Computed values

PBEsol ΔSCF on HSE06 geometries gives a Zn atom (bonded to 3 O at 1.93 to 2.10 Å and 1 N at 2.04 Å; bonded to the added N; 5.4 Å into the amorphous InGaZn4O7 from the interface) at N on O's site with added H (charge 0; 6.8 Å into the amorphous InGaZn4O7 from the interface) in a stack of amorphous InGaZn₄O₇ with an amorphous Al₂O₃ overlayer (remark: atoms' shifts narrowly missed their lab check; one small model of the interface; includes a wider rearrangement of the stack) a Zn 2p core-level shift with respect to the mean binding energy in the interior of a-InGaZn₄O₇ without the defect of 0.20 eV, a Zn 2p ΔBE (initial-state part, ref. mean BE inside a-InGaZn₄O₇ without the defect) of 0.46 eV and a Zn 2p CLS, screening part (ref. mean line inside defect-free a-InGaZn₄O₇) of -0.26 eV.

RPBE on r2SCAN geometries gives one impact of a neutral 25 eV Ne atom on Br/Si(100)-(2×1) (two Br per dimer, one on each atom) (θ = 0°, impact point 0.1 Å from the uppermost Si atom, impact parameter 0.77 Å to an Br at +2.1 Å and 0.10 Å to an Si at 0 Å relative to the top, T_s = 0 K, at the instant of maximum projectile force) (remark: not checked against measurements; one trajectory, not a mean) a potential energy U, with U = 0 for the slab at rest and the projectile infinitely far away of 15.10 eV.

RPBE on r2SCAN geometries gives Be migration by the vacancy mechanism in Ni3Si in Pm-3m (on Ni's site, paired with a vacancy of Ni) (remark: not checked against measurements; an upper bound; activation energies built on it missed their lab check) an activation energy for migration in three dimensions of 0.89 eV and an E_saddle,max (solute hops) − E_min (solute–vacancy pair) of 0.82 eV.

harmonic transition-state theory on r2SCAN+rVV10//rev-vdW-DF2 predicts that bond scission in adsorbed SiCl₃F yielding SiCl₃* + F* on the Ni/Si termination of NiSi(010) (Miller indices for b < a < c) (remark: the same calculation in rev-vdW-DF2 missed its lab check on barriers; only an estimate, as no saddle converged) has a log₁₀ of the forward rate constant k_f (s⁻¹) at 200 °C of 8.2, a log₁₀ of the forward rate constant k_f (s⁻¹) at 300 °C of 8.8, a log₁₀ of the forward rate constant k_f (s⁻¹) at 400 °C of 9.3, a lg(k_rev/s⁻¹) at 300 °C, site-normalised, unit coverages of -1.7 and a log10 of the reaction probability per incident gas molecule at 300 °C of -3.8.

GGA-PBEsol gives migration of B interstitials along the (011) twin boundary in TiSi₂ with the C54 structure (axis convention a < b < c (shortest to longest)) (remark: not checked against measurements) an energy of the defect at the boundary minus that of the same defect in bulk TiSi₂ of -0.11 eV.

r2SCAN ΔSCF predicts that a metal with a share of the trapped electrons at an O vacancy (charge 0) in amorphous oxide with a metal composition of In:Ga:Zn = 2:1:1 (remark: not checked against measurements; a learned potential made the glass; some sites may ionize in a larger cell) has a mean shift in Zn 2p core-electron binding energy (ΔCEBE) across 6 sites where the atom is zinc, measured from that element's average in the defect-free film of 0.13 eV, a lowest Zn 2p chemical shift from the mean zinc binding energy in the defect-free film (6 sites where the atom is zinc) of -0.31 eV, a XPS binding-energy shift of Zn 2p from the zinc average in the defect-free film (highest value among 6 sites where the probed atom is Zn) of 0.50 eV and a 1-sigma scatter of the Zn 2p core-electron binding energy shift (ΔCEBE) across 6 sites where the atom concerned is zinc of 0.33 eV.

HISS + one-dimensional multiphonon theory with HSE06 coupling gives a Ge atom occupying a Zn lattice site in sphalerite zinc telluride (total magnetic moment 0 μB for q = +2 and 1 μB for q = +1) (remark: other routes probably dominate; depends on where the coupling is taken; such values missed their lab check badly, and real capture can be far faster) a hole capture cross section by direct multiphonon emission at 300 K for the defect in charge state +1 of 8.6e-21 cm².

harmonic transition-state theory on optB88-vdW//rev-vdW-DF2 gives H loss from SiH₃N(CH₃)₂* to give SiH₂N(CH₃)₂* and H* on the Si-terminated (112) facet of tetragonal-phase MoSi₂ already carrying 6.5 Br adatoms per nm² (cell cross-section 1.24 nm^2) (remark: the same calculation in rev-vdW-DF2 missed its lab check on clean surfaces' barriers; the surface itself rearranges; the layer rearranges into a higher form than its reference, and a lower one may exist; the layer has a lower arrangement that the search missed; may be too fast, as any rise to the separated fragments isn't counted) a log₁₀ of the forward rate constant k_f (s⁻¹) at 200 °C of 3.8, a log₁₀ of the forward rate constant k_f (s⁻¹) at 300 °C of 5.6 and a log₁₀ of the forward rate constant k_f (s⁻¹) at 400 °C of 6.9.

r²SCAN predicts that an In atom (bonded to 6 O; 3.51 Å from the defect) at an O vacancy holding two H (charge 0; as two H on metals; the missing O was bonded to 3 Ga; nearest metals Ga at 2.0 Å, Ga at 2.1 Å, Ga at 2.5 Å, Ga at 3.4 Å and In at 3.5 Å) in a-InGaO (In:Ga = 1:5) (remark: not checked against measurements; a learned potential made the glass; with the core hole its sign may differ) has an In 1s binding energy shift in the initial-state approximation, relative to the In mean in the pristine film of 0.17 eV and a defect-induced initial-state shift in the In 1s binding energy of the same atom of -0.08 eV.

r2SCAN with HSE06 band edges predicts that Er on Al's site in InAl3As4 in P-43m (an ordered alloy) has an only stable charge state of 0.00 e.

all-electron r2SCAN ΔSCF on r2SCAN+rVV10 geometries gives an O atom (bonded to S) of gaseous thionyl chloride (SOCl2) (isolated molecule) an oxygen 1s core-electron binding energy shift (ΔCEBE) from O bonded to 2 H in gaseous H₂O of -0.76 eV.

r²SCAN gives an O atom (bonded to 3 In and 1 Zn; 2.57 Å from the defect) at an O vacancy holding two H (charge 0; as two H on metals; the missing O was bonded to 4 In; nearest metals In at 2.1 Å, In at 2.2 Å, In at 2.4 Å, In at 2.6 Å and In at 3.8 Å) in amorphous oxide with a metal composition of In:Ga:Zn = 3:1:1 (remark: such values missed their lab check; a learned potential made the glass; the structure isn't a minimum in HSE06) a ¹⁷O quadrupole coupling constant (C_Q) of 2.10 MHz and an asymmetry parameter η of the electric field gradient tensor of 0.81.